Calculated properties

Within PET-MAD-S 1.6+D3(BJ) (machine-learned potential), orthorhombic InGaPAs (Pmc2₁) is found to have a maximum zone-centre phonon frequency ω_max of the modelled cell of 352.7 1/cm.

wurtzite boron phosphide was studied in DFT-LDA, where its maximum zone-centre phonon frequency ω_max of the modelled cell equals 817.6 1/cm.

Within DFT (PBE), cubic Ag₄Br₃Cl (Pm3̄m) is found to have a maximum zone-centre phonon frequency ω_max of the modelled cell of 126.7 1/cm and an AgBr–AgCl mixing energy (Fm3̄m endmembers as reference) of 3.179 meV/atom.

A sheet of AlGa₃N₄ was studied in DFT (PBE), where its maximum zone-centre phonon frequency ω_max of the modelled cell equals 837.9 1/cm.

A sheet of BiSbI₆ was studied in PET-OMat-S (machine-learned potential), where its maximum zone-centre phonon frequency ω_max of the modelled cell equals 155.0 1/cm.

cubic Ca₃AsSb (Pm3̄m) was studied in MACE-MPA-0 (machine-learned potential), where its maximum zone-centre phonon frequency ω_max of the modelled cell equals 309.8 1/cm.

monoclinic Bi₈O₈Te₃Se (C2/m) was studied in DFT (PBEsol), where its maximum zone-centre phonon frequency ω_max of the modelled cell equals 438.7 1/cm and its Bi₂O₂Se–Bi₂O₂Te mixing energy (I4/mmm endmembers as reference) equals 5.582 meV/atom.

AgPb3 (Fm-3m) was studied in EAM (force field), where its maximum zone-centre phonon frequency ω_max of the modelled cell equals 78.81 1/cm.